Computed values

## CrPt2Cu in I4/mmm
DFT-r2SCAN results
elastic constant (C11): 295 GPa
elastic constant (C12): 173 GPa
elastic constant (C13): 162 GPa
elastic constant (C33): 283 GPa
elastic constant (C44): 114 GPa
elastic constant (C66): 136 GPa

## GaIn2Se4Tl in I222
r²SCAN+rVV10 results
energy above hull: 49 meV/atom
cohesive energy: 3.30 eV/atom
density: 6.39 g/cm³
formation energy with spin-orbit coupling: -0.595 eV/atom

## FeH4Mo2NO8 in Pnma
r²SCAN+U results
electrons per atom (filled shells, N 2p): 4.2
band centre from the valence band top (filled shells, N 2p): -7.33 eV
electrons per atom (filled shells, H 1s): 0.4
band centre from the valence band top (filled shells, H 1s): -7.34 eV
electrons per atom (filled shells, Fe 3d): 5.5
band centre from the valence band top (filled shells, Fe 3d): -5.52 eV

## magnesium orthogermanate in Pnma
DFT-r2SCAN results
electrons per atom (filled shells, Ge 4s): 0.5
band centre from the valence band top (filled shells, Ge 4s): -6.38 eV
electrons per atom (filled shells, Ge 4p): 1.0
band centre from the valence band top (filled shells, Ge 4p): -3.59 eV
electrons per atom (filled shells, O 2p): 5.2
band centre from the valence band top (filled shells, O 2p): -1.93 eV

## GaNb4Te8 in R3m
r²SCAN+rVV10 results
gap slope with pressure: -33.7 meV/GPa
computed gap slope with log volume: 2.08 eV
computed least direct gap slope with log volume: 2.06 eV
log moment slope with log volume: 4.28
hydrostatic bulk modulus: 61.8 GPa

## KLaGeS4 in P21
r²SCAN+SOC results
r2SCAN gap with the coupling: 2.75 eV
lab value: band gap = 3.4 eV (monoclinic)

## Li3MnO6Sb in C2
r²SCAN+U results
mean Bader basin volume (Li): 3.1 Å³
mean Bader basin volume (Mn): 6.6 Å³
mean Bader basin volume (Sb): 8.9 Å³
mean Bader basin volume (O): 14.2 Å³

## C11H15N3O4S in P-1
r²SCAN+rVV10 results
mean Bader basin volume (C): 9.6 Å³
mean Bader basin volume (H): 6.1 Å³
mean Bader basin volume (O): 16.8 Å³
mean Bader basin volume (N): 11.0 Å³
mean Bader basin volume (S): 5.5 Å³